Relaxed structures from a DFT study of interstitial H near the interface of monoclinic ZrO2(001) on amorphous SiO2

They can include metastable forms and reference structures, such as a clean host or a free molecule. Learned potentials proposed many of the starting structures, and made any amorphous part.

A periodic cell (HO178Si39Zr50, charge +1), relaxed in r2SCAN:
268
Lattice="11.5549 0 0 0.1303 11.6515 0 0 0 26.6745" pbc="T T T"
O 10.599 1.863 0.107
O 0.558 4.127 0.054
O 2.911 8.713 0.093
O 8.03 8.929 0.117
O 3.481 11.419 0.072
O 1.193 6.809 0.211
O 6.21 4.195 0.31
O 2.801 2.298 0.503
O 0.608 9.391 0.497
O 7.512 0.285 0.62
O 9.757 5.353 0.561
Zr 5.742 11.497 0.667
O 5.5 7.071 0.777
Zr 3.569 6.83 0.981
Zr 10.097 9.089 0.987
Zr 0.805 2.26 1.24
Zr 7.83 4.535 1.234
Zr 9.201 0.798 1.4
Zr 4.771 3.218 1.388
Zr 0.154 5.639 1.594
Zr 2.439 10.188 1.55
Zr 6.886 8.054 1.674
O 1.212 0.326 1.796
O 8.387 2.725 1.827
O 3.662 4.931 1.778
O 5.93 9.818 1.907
O 10.759 7.434 2.044
O 5.516 1.475 2.379
O 10.21 10.792 2.422
O 7.815 6.221 2.481
O 0.923 3.821 2.564
O 3.323 8.45 2.589
O 8.703 8.736 2.747
O 10.912 1.765 2.769
O 6.355 4.056 2.845
O 1.739 6.332 2.835
O 3.907 11.062 2.79
O 3.55 2.871 3.243
O 8.19 0.566 3.296
O 10.419 5.17 3.26
O 1.254 9.821 3.284
O 5.934 7.647 3.514
Zr 0.222 0.011 3.684
Zr 7.209 2.324 3.711
Zr 2.657 4.658 3.733
Zr 9.588 7.037 3.743
Zr 4.889 9.436 3.77
Zr 4.012 1.071 4.035
Zr 1.795 8.015 4.144
Zr 8.748 10.4 4.108
Zr 10.951 3.394 4.173
Zr 6.383 5.746 4.185
O 1.962 0.784 4.45
O 4.375 5.426 4.519
O 6.726 10.103 4.506
O 8.94 3.052 4.555
O 11.335 7.605 4.622
O 5.905 1.336 5.065
O 1.312 3.674 5.139
O 10.628 10.649 5.079
O 8.284 5.985 5.156
O 3.673 8.325 5.193
O 11.254 1.484 5.387
O 6.671 3.814 5.428
O 9.044 8.457 5.427
O 4.426 10.816 5.387
O 2.098 6.128 5.459
O 3.621 2.096 5.932
O 10.581 4.442 6.003
O 1.377 9.075 5.954
O 8.35 11.431 5.957
O 6.01 6.673 6.093
Zr 1.613 1.757 6.329
Zr 6.344 11.055 6.34
Zr 8.555 4.094 6.394
Zr 3.969 6.421 6.419
Zr 10.95 8.692 6.397
Zr 9.98 0.43 6.737
Zr 5.365 2.771 6.736
Zr 0.782 5.113 6.818
Zr 7.768 7.413 6.826
Zr 3.137 9.745 6.776
O 2.173 11.554 7.106
O 9.071 2.276 7.215
O 4.432 4.586 7.2
O 6.801 9.213 7.173
O 11.425 6.919 7.307
O 6.256 1.076 7.709
O 10.959 10.384 7.695
O 1.66 3.401 7.768
O 8.641 5.714 7.833
O 4.031 8.043 7.819
O 0.108 1.312 8.021
O 4.834 10.611 7.99
O 7.083 3.659 8.054
O 2.483 5.971 8.098
O 9.443 8.26 8.114
O 8.87 0.09 8.573
O 4.289 2.448 8.581
O 2.007 9.382 8.565
O 11.222 4.742 8.696
O 6.704 7.09 8.754
Zr 1.092 11.215 8.946
Zr 7.972 1.897 8.968
Zr 3.367 4.248 9.008
Zr 5.716 8.888 9.009
Zr 10.314 6.574 9.146
Zr 4.728 0.609 9.334
Zr 0.149 2.924 9.424
Zr 9.447 9.936 9.404
Zr 7.159 5.252 9.478
Zr 2.511 7.636 9.49
O 2.719 0.243 9.747
O 7.459 9.592 9.823
O 9.721 2.455 9.988
O 5.149 4.928 9.952
O 0.537 7.16 9.992
O 6.616 0.85 10.322
O 11.329 10.216 10.272
O 2.019 3.23 10.376
O 9.005 5.434 10.502
O 4.439 7.802 10.466
O 0.459 1.008 10.636
O 7.39 3.318 10.607
O 5.18 10.31 10.589
O 2.868 5.632 10.691
O 9.773 7.964 10.85
O 4.326 1.654 11.136
O 2.109 8.908 11.197
O 9.02 11.071 11.209
O 11.344 3.973 11.388
Zr 2.32 1.199 11.621
Zr 9.26 3.661 11.681
Zr 4.759 5.966 11.725
O 6.747 6.197 11.652
Zr 7.106 10.558 11.689
Zr 0.114 8.332 11.788
Zr 6.153 2.224 11.86
Zr 10.81 11.644 11.922
Zr 1.606 4.637 11.993
Zr 3.873 9.532 11.977
O 3.034 11.22 12.428
Zr 8.467 7.122 12.471
O 7.583 8.844 12.494
O 5.005 3.873 12.598
O 1.436 6.857 12.62
O 11.043 9.915 12.776
O 9.683 1.677 12.931
O 2.514 2.931 12.94
O 7.235 0.703 12.966
O 7.647 3.112 13.13
O 3.981 7.757 13.092
O 0.688 0.64 13.249
O 9.444 4.944 13.231
O 5.486 10.61 13.165
O 10.599 7.109 13.321
O 3.256 5.423 13.362
Si 3.988 3.104 13.632
O 4.738 1.588 13.69
Si 8.271 1.737 13.744
Si 2.688 6.921 13.654
O 0.47 4.813 13.892
Si 10.572 5.677 14.111
Si 5.024 0.043 14.323
O 1.563 9.872 14.332
O 8.249 6.991 14.498
Si 0.823 11.352 14.556
H 0.683 4.26 14.652
O 3.855 3.536 15.141
O 2.222 7.44 15.12
O 3.925 11.091 15.139
O 10.863 11.11 15.13
O 8.187 1.706 15.367
O 6.126 0.253 15.47
Si 1.58 8.853 15.614
O 10.491 5.384 15.699
O 9.027 9.228 15.688
O 1.516 0.36 15.807
Si 8.345 7.756 15.907
O 11.591 8.739 16.071
Si 10.428 9.891 16.122
Si 6.873 1.391 16.324
Si 2.917 11.167 16.386
O 5.964 2.737 16.519
O 6.875 7.889 16.535
Si 4.572 3.584 16.583
O 2.462 9.635 16.74
O 4.742 5.158 16.884
O 9.192 7.011 17.105
Si 10.375 5.927 17.235
O 3.432 0.282 17.638
O 3.477 2.945 17.575
O 0.239 6.585 17.639
O 10.337 10.492 17.599
O 4.655 7.737 17.739
O 7.201 0.772 17.778
Si 6.158 8.365 17.892
O 6.381 9.957 17.966
Si 4.261 6.185 18.05
O 2.685 6.063 18.31
Si 3.075 1.651 18.445
O 10.121 4.778 18.378
O 1.5 1.639 18.774
Si 7.072 11.165 18.801
Si 1.244 6.458 18.901
Si 10.133 10.735 19.174
O 5.089 5.695 19.346
O 6.731 7.754 19.294
O 8.527 10.805 19.444
O 10.776 0.44 19.583
O 4.003 1.72 19.745
O 1.326 7.855 19.681
Si 10.836 4.452 19.838
O 0.658 5.309 19.878
Si 0.39 1.489 19.953
O 10.836 9.526 20
O 5.986 11.472 19.958
O 11.197 2.906 20.074
Si 6.239 6.479 20.161
O 7.493 5.513 20.423
O 1.827 10.261 20.522
Si 0.732 9.054 20.563
Si 4.848 0.795 20.758
O 9.891 4.867 21.082
O 1.195 1.028 21.305
O 3.7 0.012 21.632
O 5.858 1.756 21.563
O 5.551 6.87 21.587
Si 8.406 5.03 21.669
Si 2.223 11.356 21.67
O 5.288 4.252 22.067
O 0.564 8.596 22.112
O 7.799 3.606 22.222
Si 6.287 3.031 22.436
Si 5.1 5.749 22.668
O 8.368 6.193 22.82
O 1.751 10.707 23.102
O 3.599 5.871 23.189
Si 0.776 9.43 23.482
O 6.082 2.502 23.962
O 6.055 5.883 23.971
O 10.903 9.912 24.044
Si 7.461 6.636 24.105
O 7.218 8.213 24.336
O 10.217 0.71 24.401
O 1.714 4.743 24.415
O 11.357 3.003 24.475
O 3.552 1.447 24.639
Si 3.235 5.205 24.629
O 1.365 8.473 24.646
O 8.389 10.481 24.553
O 10.782 5.518 24.826
Si 9.912 10.865 24.869
Si 4.825 2.451 24.955
O 4.15 3.911 25.005
Si 0.34 4.39 25.12
Si 11.198 1.625 25.261
Si 7.379 9.483 25.348
O 8.212 6.064 25.437
O 1.138 1.061 25.713
O 3.474 6.242 25.795
O 6.04 10.27 25.766
Si 9.777 6.25 25.856
Si 2.771 1.095 26.021
O 10.225 7.764 26.076
Si 1.41 8.291 26.246
O 5.26 1.851 26.417
O 10.062 10.864 26.491

A periodic cell (HO178Si39Zr50, charge +1), relaxed in r2SCAN:
268
Lattice="11.5549 0 0 0.1303 11.6515 0 0 0 26.6745" pbc="T T T"
O 0.559 4.122 0.042
O 10.597 1.859 0.094
O 2.908 8.707 0.081
O 8.029 8.927 0.107
O 3.479 11.413 0.058
O 1.192 6.801 0.2
O 6.203 4.191 0.295
O 2.795 2.293 0.486
O 0.604 9.385 0.484
O 7.508 0.281 0.607
O 9.759 5.346 0.555
Zr 5.738 11.493 0.66
O 5.498 7.066 0.762
Zr 3.568 6.825 0.97
Zr 10.093 9.085 0.979
Zr 0.802 2.256 1.23
Zr 7.823 4.531 1.22
Zr 9.196 0.796 1.389
Zr 4.766 3.213 1.378
Zr 2.436 10.183 1.539
Zr 0.152 5.633 1.586
Zr 6.883 8.049 1.664
O 1.209 0.322 1.783
O 8.383 2.722 1.812
O 3.658 4.927 1.765
O 5.925 9.813 1.893
O 10.756 7.43 2.03
O 5.51 1.469 2.365
O 10.205 10.788 2.408
O 7.81 6.215 2.467
O 0.918 3.814 2.553
O 3.319 8.444 2.575
O 8.699 8.732 2.733
O 10.907 1.76 2.756
O 6.349 4.051 2.831
O 1.735 6.325 2.825
O 3.903 11.057 2.776
O 3.543 2.866 3.229
O 10.417 5.167 3.25
O 8.185 0.564 3.282
O 1.249 9.816 3.267
O 5.929 7.642 3.501
Zr 0.218 0.006 3.673
Zr 7.203 2.321 3.701
Zr 2.652 4.653 3.725
Zr 9.583 7.033 3.732
Zr 4.885 9.432 3.759
Zr 4.006 1.067 4.025
Zr 1.791 8.011 4.133
Zr 8.742 10.397 4.097
Zr 10.945 3.39 4.164
Zr 6.377 5.74 4.174
O 1.956 0.778 4.439
O 8.932 3.05 4.54
O 4.369 5.419 4.507
O 6.721 10.101 4.489
O 11.331 7.6 4.608
O 5.897 1.335 5.051
O 1.306 3.671 5.128
O 8.279 5.983 5.142
O 10.623 10.646 5.066
O 3.668 8.322 5.179
O 11.248 1.482 5.373
O 6.664 3.813 5.414
O 2.093 6.125 5.448
O 9.039 8.455 5.41
O 4.422 10.814 5.372
O 3.613 2.094 5.918
O 1.37 9.077 5.933
O 8.344 11.429 5.941
O 10.574 4.439 5.989
O 6.004 6.666 6.079
Zr 1.605 1.753 6.321
Zr 6.338 11.054 6.326
Zr 8.546 4.093 6.383
Zr 3.963 6.413 6.412
Zr 10.945 8.691 6.382
Zr 9.976 0.427 6.727
Zr 5.353 2.775 6.728
Zr 0.774 5.11 6.807
Zr 7.761 7.411 6.811
Zr 3.131 9.74 6.762
O 2.174 11.553 7.096
O 9.064 2.274 7.198
O 4.417 4.582 7.193
O 6.791 9.21 7.153
O 11.421 6.919 7.291
O 6.246 1.075 7.693
O 10.952 10.38 7.682
O 1.649 3.398 7.758
O 8.631 5.712 7.82
O 4.025 8.039 7.804
O 0.104 1.303 8.007
O 7.072 3.657 8.038
O 4.828 10.608 7.975
O 2.472 5.967 8.091
O 9.435 8.258 8.094
O 1.996 9.373 8.537
O 8.861 0.086 8.554
O 4.278 2.446 8.572
O 11.211 4.744 8.678
O 6.695 7.092 8.735
Zr 7.962 1.894 8.948
Zr 1.093 11.209 8.934
Zr 3.344 4.245 9.018
Zr 5.708 8.888 8.993
Zr 10.31 6.575 9.129
Zr 4.721 0.609 9.32
Zr 0.148 2.925 9.416
Zr 9.441 9.932 9.386
Zr 7.142 5.256 9.466
Zr 2.506 7.631 9.478
O 2.719 0.231 9.742
O 7.453 9.596 9.797
O 5.131 4.924 9.934
O 9.709 2.439 9.97
O 0.529 7.172 9.977
O 6.614 0.85 10.306
O 11.325 10.21 10.26
O 2.009 3.211 10.372
O 4.429 7.803 10.45
O 8.995 5.444 10.492
O 0.456 1 10.621
O 7.384 3.32 10.586
O 5.179 10.314 10.574
O 2.845 5.633 10.697
O 9.766 7.973 10.823
O 4.329 1.648 11.126
O 2.109 8.95 11.156
O 9.018 11.072 11.189
O 11.321 3.953 11.343
Zr 2.317 1.207 11.609
Zr 9.258 3.652 11.648
O 6.731 6.199 11.604
Zr 4.729 5.973 11.704
Zr 7.102 10.565 11.666
Zr 6.15 2.229 11.843
Zr 0.122 8.371 11.755
Zr 10.675 0.004 11.903
Zr 3.866 9.55 11.961
Zr 1.576 4.625 12.059
Zr 8.443 7.118 12.411
O 3.043 11.239 12.438
O 7.572 8.845 12.457
O 5.011 3.878 12.582
O 1.449 6.942 12.62
O 11.043 9.934 12.77
O 9.685 1.68 12.915
O 2.541 2.918 12.931
O 7.239 0.706 12.951
O 7.652 3.118 13.112
O 3.99 7.792 13.085
O 0.678 0.64 13.24
O 9.43 4.961 13.21
O 5.494 10.615 13.154
O 3.274 5.456 13.346
O 10.57 7.157 13.305
Si 4.005 3.104 13.623
Si 2.7 6.949 13.648
O 4.766 1.596 13.687
Si 8.272 1.742 13.723
O 0.495 4.834 13.786
Si 10.693 5.657 13.896
Si 5.037 0.049 14.309
O 1.568 9.873 14.328
O 8.166 6.98 14.432
Si 0.822 11.352 14.544
O 3.893 3.554 15.128
O 2.256 7.447 15.133
O 3.935 11.11 15.134
O 10.87 11.091 15.138
O 8.197 1.713 15.35
O 6.142 0.247 15.461
H 11.406 4.597 15.647
Si 1.603 8.858 15.611
O 10.654 5.221 15.695
O 9.057 9.171 15.66
O 1.515 0.364 15.796
Si 8.335 7.72 15.83
O 11.618 8.719 16.083
Si 10.441 9.859 16.11
Si 6.889 1.388 16.31
Si 2.922 11.183 16.373
O 5.983 2.734 16.522
Si 4.595 3.589 16.57
O 6.921 7.853 16.567
O 2.477 9.649 16.738
O 4.774 5.162 16.885
O 9.232 6.874 16.938
Si 10.409 5.879 17.281
O 3.431 0.296 17.631
O 3.497 2.959 17.567
O 0.267 6.538 17.643
O 10.307 10.445 17.591
O 4.685 7.737 17.749
O 7.229 0.768 17.762
Si 6.191 8.359 17.903
O 6.42 9.949 17.958
Si 4.295 6.183 18.051
O 2.716 6.056 18.322
Si 3.088 1.668 18.435
O 10.144 4.735 18.401
O 1.512 1.675 18.769
Si 7.093 11.17 18.791
Si 1.279 6.434 18.919
Si 10.142 10.724 19.163
O 5.119 5.692 19.348
O 6.761 7.754 19.308
O 10.808 0.425 19.54
O 8.541 10.819 19.455
O 4.009 1.726 19.742
O 1.319 7.836 19.68
Si 0.412 1.472 19.947
Si 10.861 4.423 19.881
O 0.684 5.279 19.883
O 5.993 11.475 19.933
O 10.846 9.519 19.995
O 11.2 2.879 20.11
Si 6.263 6.477 20.171
O 7.522 5.513 20.426
O 1.845 10.238 20.513
Si 0.738 9.044 20.563
Si 4.86 0.794 20.745
O 9.91 4.868 21.102
O 1.213 1.002 21.292
O 5.874 1.749 21.551
O 5.569 6.864 21.591
O 3.848 11.649 21.616
Si 8.416 5.025 21.684
Si 2.244 11.333 21.662
O 5.302 4.247 22.054
O 0.566 8.585 22.107
O 7.811 3.597 22.221
Si 6.295 3.022 22.431
Si 5.106 5.739 22.666
O 8.371 6.186 22.831
O 1.769 10.687 23.092
O 3.601 5.863 23.173
Si 0.781 9.421 23.477
O 6.08 2.495 23.953
O 6.056 5.868 23.973
O 10.91 9.916 24.03
Si 7.457 6.63 24.114
O 7.209 8.206 24.332
O 10.212 0.708 24.388
O 1.706 4.749 24.397
O 11.36 2.997 24.461
O 8.392 10.469 24.536
O 3.55 1.438 24.625
Si 3.23 5.201 24.616
O 1.363 8.46 24.637
O 10.772 5.508 24.815
Si 4.82 2.444 24.945
Si 9.912 10.861 24.858
O 4.142 3.903 24.982
Si 0.337 4.386 25.11
Si 11.196 1.619 25.249
Si 7.377 9.481 25.34
O 8.206 6.058 25.444
O 1.135 1.048 25.694
O 3.474 6.237 25.78
O 6.039 10.27 25.752
Si 9.776 6.244 25.852
Si 2.767 1.087 26.007
O 10.223 7.759 26.062
Si 1.407 8.283 26.239
O 5.255 1.847 26.405
O 10.061 10.86 26.478

A periodic cell (HO178Si39Zr50, net moment 1 μB), relaxed in r2SCAN:
268
Lattice="11.5549 0 0 0.1303 11.6515 0 0 0 26.6745" pbc="T T T"
O 0.554 4.119 0.036
O 10.591 1.854 0.086
O 2.899 8.706 0.071
O 8.017 8.923 0.1
O 3.474 11.409 0.056
O 1.194 6.79 0.199
O 6.185 4.189 0.291
O 2.782 2.29 0.474
O 0.593 9.374 0.48
O 7.504 0.28 0.593
O 9.747 5.334 0.552
O 5.488 7.068 0.744
Zr 5.734 11.494 0.651
Zr 3.56 6.819 0.95
Zr 10.077 9.083 0.974
Zr 0.791 2.253 1.231
Zr 7.804 4.53 1.218
Zr 9.185 0.8 1.389
Zr 4.75 3.208 1.376
Zr 2.424 10.178 1.539
Zr 0.136 5.629 1.587
O 3.641 4.927 1.75
Zr 6.863 8.052 1.663
O 1.197 0.322 1.776
O 8.37 2.724 1.803
O 5.903 9.817 1.879
O 10.735 7.425 2.016
O 5.491 1.462 2.354
O 10.186 10.787 2.396
O 7.79 6.216 2.459
O 0.898 3.811 2.55
O 3.301 8.437 2.564
O 8.68 8.734 2.72
O 10.89 1.757 2.751
O 6.331 4.046 2.828
O 1.713 6.321 2.821
O 3.878 11.053 2.783
O 3.524 2.866 3.217
O 10.399 5.169 3.247
O 8.168 0.568 3.273
O 1.231 9.818 3.257
O 5.909 7.645 3.489
Zr 0.203 0.009 3.674
Zr 7.185 2.322 3.708
Zr 2.632 4.655 3.723
Zr 9.561 7.037 3.729
Zr 4.864 9.435 3.763
Zr 3.984 1.07 4.03
Zr 1.773 8.011 4.13
Zr 8.719 10.4 4.096
Zr 10.919 3.392 4.169
Zr 6.356 5.74 4.175
O 1.933 0.785 4.433
O 8.908 3.054 4.537
O 4.348 5.418 4.497
O 6.697 10.108 4.481
O 11.307 7.614 4.588
O 5.877 1.344 5.047
O 1.285 3.679 5.122
O 8.258 5.991 5.134
O 10.601 10.654 5.055
O 3.646 8.332 5.17
O 11.228 1.49 5.372
O 6.643 3.823 5.42
O 2.073 6.131 5.433
O 9.012 8.465 5.386
O 4.404 10.823 5.373
O 3.589 2.103 5.909
O 1.347 9.085 5.92
O 8.322 11.435 5.934
O 10.549 4.439 5.986
O 5.976 6.676 6.062
Zr 1.581 1.764 6.33
Zr 6.314 11.063 6.335
Zr 8.518 4.101 6.399
Zr 3.937 6.414 6.413
Zr 10.915 8.71 6.367
Zr 9.948 0.445 6.735
Zr 5.324 2.784 6.744
Zr 0.758 5.112 6.805
Zr 7.729 7.42 6.81
Zr 3.103 9.749 6.766
O 6.773 9.225 7.149
O 2.152 11.568 7.085
O 9.033 2.284 7.195
O 4.393 4.59 7.19
O 11.398 6.927 7.258
O 6.217 1.079 7.695
O 10.927 10.394 7.668
O 1.622 3.402 7.753
O 8.601 5.723 7.811
O 3.996 8.043 7.789
O 0.078 1.315 8.009
O 9.411 8.279 8.046
O 4.802 10.614 7.983
O 7.043 3.659 8.056
O 2.442 5.97 8.066
O 1.969 9.399 8.524
O 8.829 0.101 8.554
O 4.241 2.452 8.566
O 11.192 4.758 8.671
O 6.654 7.096 8.713
Zr 1.079 11.227 8.935
Zr 7.938 1.917 8.975
Zr 3.305 4.256 9.037
Zr 5.674 8.9 9.005
Zr 10.29 6.588 9.082
Zr 4.709 0.624 9.339
Zr 0.122 2.943 9.443
Zr 9.418 9.942 9.372
Zr 7.083 5.274 9.508
Zr 2.495 7.637 9.476
O 2.702 0.253 9.736
O 7.436 9.568 9.817
O 5.075 4.899 9.934
O 9.679 2.464 9.963
O 0.481 7.201 9.96
O 11.296 10.232 10.242
O 6.605 0.87 10.317
O 1.99 3.239 10.377
O 4.4 7.873 10.427
O 8.994 5.493 10.487
O 0.442 1.011 10.622
O 7.374 3.34 10.626
O 5.186 10.341 10.59
O 2.75 5.779 10.658
O 9.7 8.024 10.72
O 4.312 1.681 11.129
O 2.082 8.943 11.156
O 9.001 11.05 11.198
O 11.293 3.908 11.38
O 6.714 6.159 11.542
Zr 2.298 1.23 11.619
Zr 9.257 3.667 11.701
Zr 4.632 5.899 11.741
Zr 0.1 8.355 11.75
Zr 7.107 10.497 11.702
Zr 6.14 2.227 11.875
Zr 3.851 9.53 11.946
Zr 10.798 11.65 11.897
Zr 1.558 4.731 12.066
Zr 8.508 7.066 12.188
O 3.043 11.239 12.41
O 7.593 8.767 12.509
O 5.013 3.844 12.697
O 1.422 6.985 12.689
O 11.06 9.942 12.766
O 9.677 1.663 12.922
O 7.228 0.663 12.964
O 2.487 2.91 12.966
O 10.517 7.137 13.077
O 3.97 7.781 13.094
O 0.681 0.645 13.232
O 7.643 3.074 13.153
O 9.233 5.069 13.161
O 5.493 10.557 13.168
O 3.184 5.457 13.435
O 4.728 1.534 13.689
Si 8.265 1.694 13.735
Si 3.956 3.043 13.652
Si 2.68 6.979 13.702
O 0.196 4.996 13.839
Si 10.227 5.882 14.196
Si 5.03 0 14.311
O 1.57 9.885 14.362
Si 0.842 11.373 14.543
H 0.414 4.485 14.627
O 8.805 6.885 14.711
O 3.94 11.042 15.141
O 10.892 11.125 15.145
O 3.805 3.43 15.178
O 2.275 7.484 15.194
O 8.199 1.656 15.361
O 6.127 0.213 15.468
Si 1.607 8.885 15.657
O 1.551 0.4 15.781
O 10.453 5.306 15.773
O 9.076 9.27 15.879
Si 8.592 7.724 16.077
O 11.621 8.755 16.132
Si 10.5 9.95 16.195
Si 6.881 1.354 16.309
Si 2.936 11.198 16.377
O 5.973 2.701 16.513
Si 4.58 3.551 16.576
O 7.056 7.74 16.556
O 4.758 5.139 16.806
O 2.461 9.688 16.79
Si 10.502 5.85 17.299
O 9.417 7.054 17.321
O 3.484 0.325 17.606
O 0.428 6.429 17.61
O 10.496 10.622 17.647
O 3.536 2.982 17.666
O 4.786 7.692 17.704
O 7.226 0.743 17.765
Si 6.296 8.294 17.871
O 6.52 9.888 17.924
Si 4.379 6.143 18.022
O 2.837 6.053 18.438
Si 3.132 1.653 18.476
O 10.237 4.741 18.483
O 1.561 1.615 18.827
Si 7.141 11.124 18.775
Si 1.359 6.43 18.93
O 5.288 5.604 19.244
Si 10.214 10.783 19.218
O 6.836 7.721 19.303
O 8.6 10.816 19.437
O 1.364 7.875 19.631
O 10.826 0.478 19.713
O 4.065 1.663 19.775
Si 10.95 4.457 19.944
O 6.037 11.396 19.928
Si 0.486 1.491 20.041
O 0.754 5.345 19.971
O 10.899 9.549 20.017
Si 6.348 6.422 20.136
O 11.346 2.925 20.206
O 7.608 5.482 20.447
O 1.903 10.25 20.533
Si 0.795 9.053 20.552
Si 4.934 0.732 20.759
O 9.984 4.85 21.184
O 1.316 1.01 21.368
O 5.969 1.693 21.541
O 5.575 6.793 21.523
Si 8.48 5.007 21.721
Si 2.321 11.316 21.701
O 3.933 11.601 21.66
O 5.323 4.188 22.027
O 0.621 8.574 22.094
O 7.845 3.587 22.261
Si 6.335 2.985 22.427
Si 5.119 5.688 22.619
O 8.4 6.184 22.853
O 3.614 5.821 23.134
O 1.83 10.654 23.119
Si 0.809 9.405 23.471
O 6.075 2.465 23.946
O 6.063 5.841 23.928
O 10.936 9.922 24.002
Si 7.452 6.616 24.112
O 7.187 8.189 24.332
O 10.205 0.703 24.379
O 1.7 4.757 24.389
O 11.366 2.989 24.457
O 8.406 10.435 24.513
O 3.54 1.428 24.618
Si 3.232 5.196 24.592
O 1.353 8.43 24.636
O 10.757 5.494 24.814
Si 9.922 10.846 24.841
Si 4.811 2.433 24.934
O 4.138 3.893 24.961
Si 0.335 4.383 25.105
Si 11.192 1.611 25.243
Si 7.374 9.473 25.329
O 8.187 6.046 25.452
O 1.127 1.03 25.682
O 3.481 6.24 25.749
O 6.043 10.279 25.731
Si 9.762 6.233 25.851
Si 2.756 1.078 26.002
O 10.208 7.75 26.052
Si 1.398 8.273 26.239
O 5.244 1.844 26.398
O 10.061 10.847 26.46
